DFT results

Compound	Space group	Functional	Shortest Li–Se bond length [angstrom]	Shortest Y–Se bond length [angstrom]	Shortest Nd–Se bond length [angstrom]
monoclinic Y2NdLi3Se6	C2/m	DFT-r2SCAN	2.79	2.87	2.94